Relaxed structures from a DFT study of these cases:
- HfCl4 adsorbed on a full inhibitor layer of 3-hexyne (bound by hexyne + H* → C6H11*; 2.8 per nm²) on wurtzite CoO(0001) with 5.7 bridging OH per nm² (a model of cobalt's native oxide)
- the reaction HfCl4 → HfCl3* + Cl* at a full inhibitor layer of 3-hexyne (bound by hexyne + H* → C6H11*; 2.8 per nm²) on wurtzite CoO(0001) with 5.7 bridging OH per nm² (a model of cobalt's native oxide)
- the reaction O-H* + HfCl4 → O-HfCl3* + HCl at a full inhibitor layer of 3-hexyne (bound by hexyne + H* → C6H11*; 2.8 per nm²) on wurtzite CoO(0001) with 5.7 bridging OH per nm² (a model of cobalt's native oxide)
- the reaction O-[C6H11]* + HfCl4 → O-HfCl3* + [C6H11]Cl at a full inhibitor layer of 3-hexyne (bound by hexyne + H* → C6H11*; 2.8 per nm²) on wurtzite CoO(0001) with 5.7 bridging OH per nm² (a model of cobalt's native oxide)
- HfCl4 adsorbed on a full inhibitor layer of 3-hexyne (bound by hexyne + H* → C6H11*; 2.8 per nm²), less one molecule per cell, on wurtzite CoO(0001) with 5.7 bridging OH per nm² (a model of cobalt's native oxide)
- the reaction HfCl4 → HfCl3* + Cl* at a full inhibitor layer of 3-hexyne (bound by hexyne + H* → C6H11*; 2.8 per nm²), less one molecule per cell, on wurtzite CoO(0001) with 5.7 bridging OH per nm² (a model of cobalt's native oxide)
- the reaction O-H* + HfCl4 → O-HfCl3* + HCl at a full inhibitor layer of 3-hexyne (bound by hexyne + H* → C6H11*; 2.8 per nm²), less one molecule per cell, on wurtzite CoO(0001) with 5.7 bridging OH per nm² (a model of cobalt's native oxide)
- the reaction O-[C6H11]* + HfCl4 → O-HfCl3* + [C6H11]Cl* at a full inhibitor layer of 3-hexyne (bound by hexyne + H* → C6H11*; 2.8 per nm²), less one molecule per cell, on wurtzite CoO(0001) with 5.7 bridging OH per nm² (a model of cobalt's native oxide)

They can include metastable forms and reference structures, such as a clean host or a free molecule. Learned potentials proposed many of the starting structures, and made any amorphous part.

A slab (C24Cl4Co48H56HfO56), relaxed in r2SCAN+rVV10 with the first 40 atoms held:
189
Lattice="12.7368 0 0 -6.3684 11.0304 0 0 0 30" pbc="T T F"
H 1.754 0.906 6
H 8.122 0.905 6.001
H 0.161 3.662 6
H 6.529 3.664 6.001
H -1.429 6.42 6.001
H 4.937 6.42 6
H -3.023 9.176 6.001
H 3.343 9.177 6.001
O 1.616 0.841 6.953
O 7.983 0.842 6.953
O 4.662 0.851 7.036
O 11.029 0.853 7.035
O 0.023 3.599 6.952
O 3.07 3.609 7.035
O 6.391 3.6 6.953
O 9.437 3.61 7.036
O -1.568 6.356 6.953
O 1.477 6.366 7.035
O 4.799 6.357 6.953
O 7.845 6.368 7.035
O -3.161 9.113 6.953
O -0.115 9.124 7.035
O 3.206 9.114 6.953
O 6.253 9.125 7.036
Co -0.131 1.685 7.573
Co 6.237 1.686 7.574
Co -1.722 4.443 7.574
Co 4.645 4.444 7.575
Co -3.314 7.199 7.574
Co 3.053 7.201 7.575
Co -4.906 9.958 7.574
Co 1.461 9.959 7.574
Co 3.227 1.888 7.74
Co 9.595 1.89 7.74
Co 1.635 4.645 7.739
Co 8.002 4.647 7.74
Co 0.044 7.403 7.741
Co 6.411 7.405 7.74
Co -1.549 10.16 7.74
Co 4.818 10.162 7.739
O 6.318 1.822 9.523
O -0.119 1.861 9.524
O 4.749 4.616 9.521
O -1.658 4.656 9.512
O -3.182 7.389 9.508
O 1.578 10.001 9.518
O -4.86 10.166 9.485
O 3.163 7.31 9.564
O 3.214 1.83 9.681
O 9.543 1.863 9.692
O 1.606 4.57 9.694
O 7.958 4.632 9.682
O 0.025 7.328 9.713
O 6.361 7.392 9.709
O -1.534 10.127 9.691
O 4.705 10.147 9.707
Co 7.915 0.84 10.053
Co 1.519 0.979 10.108
Co -0.089 3.711 10.14
Co 6.326 3.67 10.149
Co -3.238 9.26 10.069
Co 3.222 3.669 10.343
Co 9.556 3.723 10.331
Co 4.751 6.416 10.255
Co -1.636 6.461 10.263
Co 8.001 6.494 10.307
Co 3.142 9.128 10.288
Co 6.34 9.271 10.313
Co 4.778 0.924 10.41
Co 11.109 0.947 10.417
Co 1.608 6.406 10.387
Co 0.016 9.173 10.405
O 7.969 0.607 11.947
O 1.466 1.019 12.003
O -3.388 9.323 11.953
O 6.401 3.606 12.071
O -0.126 3.748 12.071
O 4.876 6.341 12.226
O -1.653 6.435 12.204
O 3.301 3.654 12.292
O 9.568 3.721 12.297
O 8.018 6.489 12.278
O 3.214 9.016 12.255
O 6.304 9.348 12.277
O 4.754 0.924 12.393
O 11.064 0.949 12.445
O 1.622 6.334 12.396
O -0.036 9.155 12.374
Co 6.487 1.727 12.683
Co 9.342 1.824 12.736
Co 6.392 7.451 12.721
Co -0.029 1.939 12.779
Co 1.578 4.428 12.789
Co 7.894 4.608 12.829
Co -3.163 7.579 12.784
Co -4.803 10.31 12.809
Co -0.016 7.276 12.944
Co 1.649 9.978 12.886
Co -1.781 10.077 12.946
Co 4.929 4.525 12.96
Co -1.592 4.647 12.956
Co 3.31 7.197 12.972
Co 4.673 10.089 13.016
Co 3.045 1.812 13.07
O 7.876 1.984 14.008
O 1.379 2.775 14.008
O -2.355 8.699 14.15
O 2.631 0.17 14.249
H 5.645 2.918 14.427
H 7.864 2.8 14.534
H -1.68 8.238 14.68
O 7.626 4.539 14.779
H 0.181 4.569 14.848
O -0.543 6.961 14.837
C 5.355 3.849 14.938
O 3.553 7.114 14.936
Cl 6.559 7.907 14.944
H 1.887 8.685 14.896
H 9.819 1.393 15.019
H 1.361 2.733 14.969
C -0.897 4.645 15.005
H -3.306 6.734 15.048
O 4.151 9.744 15.008
H -0.344 9.819 15.005
H 0.332 0.274 15.109
C 1.782 9.761 15.069
H 3.433 3.03 15.157
C -1.308 5.964 15.18
C 2.983 10.4 15.294
C 6.506 4.511 15.427
H 3.003 6.44 15.355
H -1.043 2.582 15.514
C 2.395 0.019 15.591
H 10.174 3.43 15.633
H 6.733 0.203 15.75
C 0.459 10.151 15.673
C -1.491 3.528 15.833
C 4.09 3.672 15.754
C -2.653 6.258 15.791
C 9.627 0.726 15.865
H 3.557 4.622 15.855
C 0.945 0.095 16.004
H 9.59 5.327 16.051
H -1.975 10.83 16.085
H 7.783 1.805 16.339
H 10.592 0.614 16.356
H -5.736 10.155 16.397
Hf 4.512 8.213 16.513
C -2.988 10.831 16.475
H 7.098 6.123 16.617
H 0.901 2.164 16.713
C 6.554 5.194 16.749
H -2.173 8.157 16.684
C 8.651 1.379 16.833
H 0.333 8.383 16.918
C -2.566 7.192 16.99
C 0.276 9.468 17.03
C 0.654 1.155 17.057
H 4.819 2.136 17.093
C 4.213 3.041 17.134
H 5.55 5.428 17.102
H -0.398 1.146 17.337
C -1.267 3.738 17.333
H 9.165 2.186 17.353
H -3.562 7.356 17.406
H 3.225 2.755 17.494
H -0.216 3.945 17.546
H 8.34 4.24 17.528
H -0.69 9.713 17.466
H 8.313 0.678 17.593
H -1.843 4.59 17.692
Cl 3.227 6.551 17.721
H 1.055 9.767 17.728
C 7.299 4.387 17.819
H -1.918 6.792 17.773
H -1.561 2.867 17.92
H 4.64 3.722 17.867
C -3.176 10.434 17.914
H 1.23 0.987 17.964
H 6.853 3.409 17.997
Cl 6.377 8.107 18.047
H -2.677 9.472 18.055
Cl 3.681 9.781 18.104
H -4.226 10.22 18.116
H 4.807 0.559 18.817
H 7.283 4.951 18.752
C 3.752 0.337 18.991
H 3.22 1.287 19.039
H -2.696 10.89 19.969

A slab (C24Co48H56O56), relaxed in r2SCAN+rVV10 with the first 40 atoms held:
184
Lattice="12.7368 0 0 -6.3684 11.0304 0 0 0 27.5" pbc="T T F"
H 1.754 0.906 6
H 8.122 0.905 6.001
H 0.161 3.662 6
H 6.529 3.664 6.001
H -1.429 6.42 6.001
H 4.937 6.42 6
H -3.023 9.176 6.001
H 3.343 9.177 6.001
O 1.616 0.841 6.953
O 7.983 0.842 6.953
O 4.662 0.851 7.036
O 11.029 0.853 7.035
O 0.023 3.599 6.952
O 3.07 3.609 7.035
O 6.391 3.6 6.953
O 9.437 3.61 7.036
O -1.568 6.356 6.953
O 1.477 6.366 7.035
O 4.799 6.357 6.953
O 7.845 6.368 7.035
O -3.161 9.113 6.953
O -0.115 9.124 7.035
O 3.206 9.114 6.953
O 6.253 9.125 7.036
Co -0.131 1.685 7.573
Co 6.237 1.686 7.574
Co -1.722 4.443 7.574
Co 4.645 4.444 7.574
Co -3.314 7.199 7.574
Co 3.053 7.201 7.574
Co -4.906 9.958 7.574
Co 1.461 9.959 7.574
Co 3.227 1.888 7.74
Co 9.595 1.89 7.74
Co 1.635 4.645 7.739
Co 8.002 4.647 7.74
Co 0.044 7.403 7.741
Co 6.411 7.405 7.739
Co -1.549 10.16 7.74
Co 4.818 10.162 7.739
O 6.334 1.818 9.536
O -0.098 1.885 9.514
O -1.67 4.645 9.521
O 4.794 4.572 9.5
O 3.16 7.332 9.537
O -3.214 7.358 9.523
O 1.542 10.041 9.525
O -4.85 10.147 9.491
O 3.24 1.799 9.679
O 9.517 1.872 9.693
O 1.619 4.594 9.695
O 7.938 4.649 9.702
O 0.022 7.327 9.718
O 6.37 7.405 9.695
O -1.541 10.116 9.691
O 4.744 10.166 9.707
Co 7.91 0.854 10.149
Co 1.53 0.97 10.071
Co -0.078 3.73 10.133
Co -3.229 9.232 10.075
Co 6.344 3.643 10.224
Co 4.76 6.402 10.152
Co 3.135 9.169 10.212
Co 3.242 3.659 10.277
Co 9.53 3.725 10.343
Co -1.644 6.458 10.256
Co 6.354 9.258 10.344
Co 4.811 0.904 10.432
Co 11.108 0.984 10.385
Co 1.623 6.433 10.391
Co 7.965 6.501 10.375
Co 0.004 9.171 10.424
O 1.478 0.999 11.972
O -3.345 9.277 11.964
O 7.998 0.655 12.058
O -0.093 3.774 12.068
O 4.854 6.197 12.059
O 3.305 3.614 12.218
O 6.412 3.556 12.163
O -1.654 6.442 12.205
O 3.185 9.081 12.153
O 9.509 3.732 12.319
O 6.327 9.289 12.321
O 4.844 0.899 12.414
O 11.076 1.048 12.387
O 1.69 6.374 12.407
O 7.928 6.55 12.368
O -0.059 9.127 12.395
Co 1.625 4.445 12.745
Co -4.801 10.27 12.725
Co 0.018 1.956 12.754
Co 3.402 7.266 12.844
Co -3.178 7.547 12.816
Co 6.545 1.721 12.858
Co 9.356 1.852 12.881
Co 4.886 4.491 12.938
Co -1.62 4.638 12.893
Co 7.865 4.654 12.863
Co 6.236 7.398 12.859
Co 1.622 9.972 12.932
Co 4.655 10.164 12.862
Co 3.097 1.796 12.954
Co 0.004 7.247 12.952
Co -1.784 10.054 13.026
O 1.485 2.74 13.992
O 2.777 0.097 14.082
O 4.814 7.587 14.208
O -2.361 8.62 14.227
O 7.938 1.993 14.252
H 0.17 4.461 14.625
H 7.876 2.831 14.734
H 5.476 3.131 14.73
H 2.573 5.273 14.669
H -1.674 8.14 14.719
H 4.779 8.415 14.709
H 2.345 8.616 14.676
O 7.497 4.751 14.805
O 4.328 10.324 14.801
C -0.882 4.537 14.9
O -0.499 6.854 14.859
H 1.487 2.725 14.954
C 5.197 4.15 15.036
H -5.115 8.928 15.046
C 2.05 9.624 15.008
H -1.19 2.419 15.05
C -1.225 5.847 15.239
C 6.337 4.921 15.348
H -0.027 9.21 15.325
C 2.799 0.122 15.438
H -3.208 6.62 15.421
C 3.17 10.405 15.369
H 0.695 0.333 15.495
H 4.82 0.575 15.475
C -1.396 3.326 15.639
H 10.251 3.367 15.733
C 2.958 5.305 15.698
H 3.469 3.22 15.841
H 3.392 6.297 15.825
C 3.969 4.19 15.941
C 0.811 9.633 15.882
C 3.942 0.379 16.094
H 9.793 1.323 16.149
C -2.454 6.151 16.064
H 6.934 6.796 16.114
C -5.205 9.339 16.058
H 0.525 10.666 16.097
C -4.896 10.836 16.066
H -2.894 5.219 16.413
H 2.095 5.213 16.362
C 6.317 5.957 16.438
H 6.517 9.146 16.409
C 9.504 0.341 16.524
H 5.31 6.33 16.614
H -4.497 8.797 16.688
H 8.503 0.432 16.94
H 0.343 3.138 16.925
H 1.199 7.792 16.945
H -1.88 8.076 16.89
C -0.747 3.181 17.016
H 4.28 4.241 16.99
H 1.431 0.185 17.09
C -2.159 7.081 17.238
C 0.989 8.839 17.175
H 5.148 10.947 17.215
H 5.873 1.662 17.514
H -1.074 2.279 17.534
H 7.913 4.987 17.548
C 4.196 0.284 17.563
H -0.982 4.045 17.642
C 4.129 10.915 17.599
C 6.899 5.35 17.721
H 0.093 8.869 17.797
H 1.82 9.229 17.767
H -1.597 10.399 17.758
H -1.345 6.696 17.857
H -3.046 7.182 17.867
H 3.925 9.891 17.92
H 3.26 0.163 18.116
C 4.986 1.466 18.125
H 4.383 2.374 18.126
H 6.297 4.511 18.074
H 10.434 0.529 18.477
H 6.935 6.099 18.514
H 5.317 1.275 19.148

A slab (C24Co48H56O56), relaxed in r2SCAN+rVV10 with the first 40 atoms held:
184
Lattice="12.7368 0 0 -6.3684 11.0304 0 0 0 27.5" pbc="T T F"
H 1.754 0.906 6
H 8.122 0.905 6.001
H 0.161 3.662 6
H 6.529 3.664 6.001
H -1.429 6.42 6.001
H 4.937 6.42 6
H -3.023 9.176 6.001
H 3.343 9.177 6.001
O 1.616 0.841 6.953
O 7.983 0.842 6.953
O 4.662 0.851 7.036
O 11.029 0.853 7.035
O 0.023 3.599 6.952
O 3.07 3.609 7.035
O 6.391 3.6 6.953
O 9.437 3.61 7.036
O -1.568 6.356 6.953
O 1.477 6.366 7.035
O 4.799 6.357 6.953
O 7.845 6.368 7.035
O -3.161 9.113 6.953
O -0.115 9.124 7.035
O 3.206 9.114 6.953
O 6.253 9.125 7.036
Co -0.131 1.685 7.573
Co 6.237 1.686 7.574
Co -1.722 4.443 7.574
Co 4.645 4.444 7.574
Co -3.314 7.199 7.574
Co 3.053 7.201 7.574
Co -4.906 9.958 7.574
Co 1.461 9.959 7.574
Co 3.227 1.888 7.74
Co 9.595 1.89 7.74
Co 1.635 4.645 7.739
Co 8.002 4.647 7.74
Co 0.044 7.403 7.741
Co 6.411 7.405 7.739
Co -1.549 10.16 7.74
Co 4.818 10.162 7.739
O 6.333 1.815 9.533
O -0.096 1.887 9.514
O -1.667 4.641 9.523
O 4.795 4.568 9.503
O 3.15 7.334 9.534
O -3.219 7.356 9.527
O 1.544 10.044 9.52
O -4.853 10.148 9.491
O 3.237 1.802 9.681
O 9.519 1.879 9.693
O 1.629 4.586 9.696
O 7.948 4.656 9.705
O 0.022 7.313 9.717
O 6.38 7.412 9.694
O -1.544 10.11 9.689
O 4.746 10.17 9.708
Co 7.914 0.858 10.144
Co 1.528 0.969 10.078
Co -0.072 3.731 10.141
Co 4.761 6.412 10.12
Co -3.237 9.231 10.073
Co 6.357 3.642 10.209
Co 3.137 9.173 10.205
Co 3.245 3.655 10.3
Co -1.649 6.454 10.258
Co 4.808 0.903 10.422
Co 11.109 0.99 10.386
Co 9.534 3.728 10.359
Co 1.623 6.421 10.393
Co 7.964 6.502 10.394
Co 0.009 9.162 10.401
Co 6.354 9.263 10.355
O 7.997 0.651 12.048
O 1.472 0.984 11.977
O 4.843 6.239 12.027
O -3.344 9.281 11.967
O 6.455 3.54 12.149
O -0.079 3.783 12.074
O 3.18 9.086 12.144
O 3.335 3.608 12.248
O -1.668 6.445 12.209
O 9.518 3.734 12.335
O 6.327 9.303 12.33
O 4.835 0.878 12.405
O 11.071 1.057 12.388
O 1.69 6.353 12.413
O 7.913 6.556 12.394
O -0.04 9.105 12.371
Co 0.017 1.955 12.757
Co 1.645 4.43 12.78
Co 4.945 4.522 12.848
Co 3.376 7.271 12.838
Co -3.187 7.55 12.826
Co -4.786 10.267 12.769
Co 6.539 1.705 12.855
Co 9.344 1.852 12.892
Co -1.608 4.639 12.902
Co 7.879 4.659 12.904
Co 0.008 7.23 12.944
Co 6.214 7.417 12.866
Co 1.622 9.974 12.927
Co 4.646 10.173 12.855
Co 3.095 1.772 12.958
Co -1.744 10.02 12.955
O 1.454 2.75 13.988
O 2.657 0.188 14.172
O 4.765 7.6 14.2
O -2.364 8.661 14.222
O 7.916 1.968 14.251
H 0.195 4.465 14.65
H 7.829 2.814 14.724
H 5.372 3.365 14.723
H -1.68 8.177 14.716
H 4.71 8.434 14.692
H 2.28 8.614 14.697
O 7.529 4.621 14.848
H 3.099 4.947 14.759
O -0.5 6.869 14.846
O 4.269 10.328 14.788
H 1.56 2.622 14.936
C -0.862 4.545 14.91
C 5.182 4.41 15
H 7.445 9.105 14.964
C 1.992 9.633 15.003
H -1.177 2.43 15.056
H 4.644 1.443 15.193
C -1.221 5.855 15.226
C 6.383 5.052 15.311
H -0.09 9.245 15.299
H -3.162 6.717 15.416
C 3.112 10.418 15.354
C 3.028 0.143 15.463
H -6.086 10.598 15.479
C -1.39 3.336 15.642
C 3.781 4.619 15.565
H 10.256 3.381 15.721
H 3.42 3.616 15.829
H 7.283 6.887 15.813
C -5.448 9.778 15.815
C 4.064 0.874 15.921
C 0.739 9.689 15.852
C -2.452 6.162 16.04
H 0.453 10.733 16.004
H 9.757 1.343 16.116
C 6.537 6.217 16.249
H -2.951 5.236 16.32
H 5.614 6.776 16.352
C -4.125 10.265 16.376
C 9.443 0.37 16.495
H 3.643 6.597 16.471
H 6.731 9.215 16.567
H -3.492 9.407 16.622
C 3.515 5.549 16.744
H 8.437 0.484 16.891
H 6.431 1.879 16.864
H 0.33 3.137 16.953
C -0.761 3.186 17.028
H 1.064 7.896 17.016
H -1.714 7.968 16.982
H 2.478 5.422 17.063
C 0.883 8.961 17.187
H 5.067 10.955 17.234
C 4.568 0.864 17.334
C -2.123 7.001 17.272
H -4.296 10.792 17.321
H -1.102 2.285 17.539
H 5.168 2.944 17.464
H 7.965 5.166 17.511
C 5.608 1.952 17.583
H 4.156 5.327 17.599
C 7.035 5.726 17.613
H -1.362 10.917 17.578
C 4.039 10.938 17.594
H -1.002 4.049 17.653
H -0.016 9.052 17.8
H 1.719 9.357 17.766
H -1.387 6.506 17.909
H -3.025 7.174 17.862
H 3.817 9.918 17.915
H 3.74 0.991 18.042
H 6.304 5.072 18.089
H 7.215 6.573 18.278
H 10.331 0.557 18.467
H 6.028 1.884 18.588

A slab (C24Cl3Co48H55HfO56), relaxed in r2SCAN+rVV10 with the first 40 atoms held:
187
Lattice="12.7368 0 0 -6.3684 11.0304 0 0 0 30" pbc="T T F"
H 1.754 0.906 6
H 8.122 0.905 6.001
H 0.161 3.662 6
H 6.529 3.664 6.001
H -1.429 6.42 6.001
H 4.937 6.42 6
H -3.023 9.176 6.001
H 3.343 9.177 6.001
O 1.616 0.841 6.953
O 7.983 0.842 6.953
O 4.662 0.851 7.036
O 11.029 0.853 7.035
O 0.023 3.599 6.952
O 3.07 3.609 7.035
O 6.391 3.6 6.953
O 9.437 3.61 7.036
O -1.568 6.356 6.953
O 1.477 6.366 7.035
O 4.799 6.357 6.953
O 7.845 6.368 7.035
O -3.161 9.113 6.953
O -0.115 9.124 7.035
O 3.206 9.114 6.953
O 6.253 9.125 7.036
Co -0.131 1.685 7.573
Co 6.237 1.686 7.574
Co -1.722 4.443 7.574
Co 4.645 4.444 7.575
Co -3.314 7.199 7.574
Co 3.053 7.201 7.575
Co -4.906 9.958 7.574
Co 1.461 9.959 7.574
Co 3.227 1.888 7.74
Co 9.595 1.89 7.74
Co 1.635 4.645 7.739
Co 8.002 4.647 7.74
Co 0.044 7.403 7.741
Co 6.411 7.405 7.74
Co -1.549 10.16 7.74
Co 4.818 10.162 7.739
O 6.302 1.828 9.541
O -0.115 1.889 9.538
O -1.63 4.602 9.54
O 4.794 4.574 9.49
O 3.147 7.299 9.537
O -3.182 7.375 9.516
O 1.55 10.047 9.513
O -4.845 10.201 9.496
O 3.203 1.806 9.686
O 9.457 1.86 9.675
O 1.58 4.568 9.704
O 7.934 4.646 9.699
O 0.047 7.292 9.709
O 6.385 7.418 9.685
O -1.538 10.125 9.695
O 4.719 10.138 9.689
Co 4.772 6.404 10.127
Co -3.24 9.25 10.063
Co 7.864 0.847 10.167
Co 1.501 1.002 10.162
Co 6.332 3.652 10.238
Co -1.621 6.433 10.233
Co 3.119 9.136 10.199
Co 11.059 0.968 10.318
Co -0.068 3.701 10.285
Co 3.231 3.676 10.269
Co 9.533 3.71 10.317
Co 7.986 6.507 10.337
Co 6.356 9.277 10.307
Co 4.779 0.923 10.427
Co 1.632 6.39 10.431
Co 0.018 9.142 10.365
O 4.923 6.219 12.02
O -3.345 9.34 11.964
O 7.877 0.624 12.074
O 1.458 1.133 12.094
O 3.141 9.029 12.133
O 6.384 3.569 12.178
O 3.363 3.678 12.188
O -1.642 6.416 12.179
O 10.931 0.988 12.292
O -0.043 3.745 12.26
O 9.479 3.686 12.282
O 7.995 6.578 12.315
O -0.005 9.039 12.321
O 6.347 9.359 12.272
O 4.756 0.905 12.434
O 1.732 6.321 12.446
Co -4.801 10.34 12.713
Co -0.156 1.901 12.81
Co 7.866 4.666 12.794
Co 3.448 7.231 12.842
Co 6.314 7.444 12.777
Co -3.12 7.574 12.769
Co -1.663 10.018 12.83
Co 4.607 10.12 12.805
Co 6.455 1.739 12.875
Co 9.255 1.817 12.865
Co 1.714 4.409 12.945
Co -1.677 4.623 12.899
Co 1.607 9.939 12.95
Co 3.077 1.915 13.003
Co 4.905 4.572 12.994
Co 0.033 7.167 12.952
O 4.926 7.632 14.107
O -2.209 8.681 14.127
O 2.599 0.166 14.235
O 7.85 1.971 14.254
O 2.053 3.086 14.407
H -1.524 8.198 14.619
H 4.839 8.453 14.618
O 7.618 4.955 14.711
H 2.156 8.508 14.701
O 4.223 10.132 14.737
H 7.856 2.772 14.791
H -0.378 4.126 14.828
O -0.47 6.72 14.844
H 7.823 8.498 14.761
H 5.488 3.426 14.855
C -1.375 4.528 15.015
C 1.929 9.542 15.01
Cl -0.26 1.334 15.089
H 10.333 2.668 15.13
C 5.313 4.484 15.114
H 2.745 5.969 15.205
H 6.798 9.889 15.177
C -1.385 5.901 15.272
C 3.096 10.261 15.349
C 6.557 5.109 15.405
H -0.146 9.226 15.435
C 2.88 0.01 15.483
H 4.233 1.604 15.494
H 9.362 4.043 15.527
H -3.081 7.181 15.535
C -5.22 9.171 15.571
C 10.353 3.615 15.675
H 4.099 6.831 15.916
C 0.727 9.66 15.926
H 9.879 1.14 16.113
H 3.534 3.846 16.051
C 3.433 5.987 16.06
C -2.488 6.48 16.128
H 0.488 10.72 16.061
C 3.62 0.995 16.169
Hf 1.63 2.427 16.171
C 4.221 4.69 16.155
C -4.03 9.857 16.216
H 6.986 8.572 16.308
H -3.186 9.168 16.308
H -3.161 5.69 16.436
H 7.543 6.655 16.442
C 9.52 0.19 16.502
C 6.759 5.931 16.651
H 8.54 0.363 16.94
H 5.856 6.471 16.931
H 2.836 6.15 16.953
H 1.01 7.888 17.137
H -1.391 8.09 17.077
H 5.143 10.629 17.123
C 10.561 3.335 17.166
H 4.626 4.597 17.167
H -4.277 10.175 17.228
H 5.885 2.101 17.254
C 0.941 8.97 17.274
H -1.451 10.785 17.334
H -1.306 2.707 17.357
Cl 1.085 4.378 17.373
C -1.934 7.192 17.358
C 4.295 0.644 17.485
H 8.109 4.469 17.534
H 9.692 2.823 17.586
C 4.147 10.716 17.553
H -2.027 4.261 17.724
H 1.861 9.307 17.747
C 7.215 5.029 17.807
H -1.245 6.551 17.913
H 3.858 9.741 17.949
C 5.164 1.776 18.01
H -2.749 7.48 18.026
H 0.125 9.168 17.973
H 6.447 4.311 18.094
H 3.551 0.378 18.238
Cl 0.983 1.151 18.181
H 4.556 2.639 18.29
H 10.575 0.388 18.385
H 7.453 5.636 18.682
H 5.723 1.463 18.894

A slab (C18Cl4Co48H46HfO56), relaxed in r2SCAN+rVV10 with the first 40 atoms held:
173
Lattice="12.7368 0 0 -6.3684 11.0304 0 0 0 27.5" pbc="T T F"
H 1.754 0.906 6
H 8.122 0.905 6.001
H 0.161 3.662 6
H 6.529 3.664 6.001
H -1.429 6.42 6.001
H 4.937 6.42 6
H -3.023 9.176 6.001
H 3.343 9.177 6.001
O 1.616 0.841 6.953
O 7.983 0.842 6.953
O 4.662 0.851 7.036
O 11.029 0.853 7.035
O 0.023 3.599 6.952
O 3.07 3.609 7.035
O 6.391 3.6 6.953
O 9.437 3.61 7.036
O -1.568 6.356 6.953
O 1.477 6.366 7.035
O 4.799 6.357 6.953
O 7.845 6.368 7.035
O -3.161 9.113 6.953
O -0.115 9.124 7.035
O 3.206 9.114 6.953
O 6.253 9.125 7.036
Co -0.131 1.685 7.573
Co 6.237 1.686 7.574
Co -1.722 4.443 7.574
Co 4.645 4.444 7.574
Co -3.314 7.199 7.574
Co 3.053 7.201 7.574
Co -4.906 9.958 7.574
Co 1.461 9.959 7.574
Co 3.227 1.888 7.74
Co 9.595 1.89 7.74
Co 1.635 4.645 7.739
Co 8.002 4.647 7.74
Co 0.044 7.403 7.741
Co 6.411 7.405 7.739
Co -1.549 10.16 7.74
Co 4.818 10.162 7.739
O 6.344 1.816 9.522
O -0.058 1.855 9.521
O -1.642 4.622 9.516
O 4.764 4.577 9.497
O -3.229 7.322 9.535
O 3.133 7.36 9.529
O 1.523 10.049 9.53
O -4.779 10.111 9.526
O 3.19 1.808 9.683
O 9.528 1.842 9.682
O 1.63 4.614 9.689
O 7.907 4.636 9.677
O 0.024 7.347 9.726
O 6.344 7.412 9.68
O -1.59 10.097 9.711
O 4.762 10.164 9.706
Co -0.038 3.704 10.126
Co 4.728 6.417 10.122
Co 1.53 0.929 10.176
Co 7.915 0.86 10.174
Co 6.315 3.644 10.197
Co -1.635 6.442 10.22
Co -3.223 9.151 10.211
Co 3.133 9.195 10.202
Co 3.227 3.664 10.311
Co 9.514 3.71 10.265
Co 6.374 9.256 10.336
Co 4.795 0.925 10.359
Co 11.129 0.985 10.391
Co 1.621 6.44 10.406
Co 7.917 6.478 10.352
Co -0.01 9.187 10.428
O 4.782 6.252 12.023
O 7.977 0.693 12.079
O 1.467 0.903 12.101
O 6.331 3.554 12.127
O -0.029 3.762 12.051
O 3.193 9.139 12.139
O 3.275 3.608 12.245
O 9.434 3.741 12.21
O -1.591 6.403 12.171
O -3.178 9.002 12.16
O 4.814 0.965 12.331
O 7.809 6.489 12.315
O 6.391 9.289 12.312
O 11.086 1.077 12.377
O 1.678 6.384 12.418
O -0.071 9.18 12.44
Co -1.634 4.561 12.748
Co -4.681 10.141 12.745
Co 1.622 4.458 12.832
Co 7.794 4.588 12.848
Co 3.35 7.318 12.841
Co 6.184 7.409 12.845
Co 4.708 10.19 12.832
Co 6.5 1.76 12.858
Co 9.366 1.894 12.906
Co 0.011 1.976 12.892
Co 4.85 4.553 12.891
Co -3.193 7.224 12.897
Co -0.012 7.289 12.922
Co -1.719 10.128 12.872
Co 3.079 1.765 12.979
Co 1.662 10.027 12.976
O 1.53 2.759 14.05
O -3.279 10.821 14.063
O 7.889 2.088 14.2
O 4.763 7.666 14.17
O -3.068 6.325 14.669
H 4.743 8.503 14.661
H 2.536 8.692 14.735
H 7.858 2.845 14.801
H 5.305 3.416 14.787
Cl -1.463 3.547 14.839
O 7.45 4.87 14.788
O -0.286 6.657 14.775
O 4.443 10.403 14.765
H 2.995 4.873 14.946
H 8.803 5.884 14.874
H 1.388 2.863 14.998
C 5.122 4.487 14.986
C 2.185 9.698 15.017
H 0.913 0.468 15.236
H 0.558 6.588 15.243
H -5.183 8.977 15.154
C 6.309 5.157 15.343
C 3.284 10.541 15.323
C 2.984 0.023 15.416
H 0.165 9.114 15.472
H 5.032 0.241 15.634
C 3.807 4.766 15.69
H 9.697 1.565 15.783
C 0.99 9.656 15.946
C -4.786 10.974 15.933
H 3.401 2.697 16.141
C -5.264 9.53 16.099
H 0.622 10.671 16.103
C 4.075 0.259 16.153
H 3.845 5.737 16.189
Hf -1.71 5.912 16.174
H 5.615 6.978 16.19
C 9.578 0.626 16.328
H 7.348 6.701 16.333
C 6.371 6.222 16.404
H 6.426 9.504 16.404
C 3.413 3.66 16.657
H 8.602 0.662 16.808
H -4.658 9.003 16.837
H 1.513 0.463 16.892
H 11.672 0.589 16.877
H 2.43 3.839 17.095
H 1.676 7.973 17.136
Cl -2.104 7.944 17.299
C 1.317 8.996 17.285
C 10.699 0.538 17.365
Cl 0.3 5.271 17.37
H 5.754 1.923 17.502
H 4.138 3.575 17.467
Cl 9.503 4.597 17.458
C 4.103 0.51 17.634
C 6.174 5.674 17.824
H 2.104 9.546 17.807
H 3.305 1.205 17.914
H 0.443 8.938 17.933
H 4.281 10.64 17.939
H 6.227 0.308 18.033
H 6.787 4.79 17.995
H 5.133 5.425 18.021
C 5.445 1.065 18.106
H 10.621 1.377 18.057
H -2.474 10.611 18.176
H 6.484 6.432 18.544
H 5.395 1.386 19.147
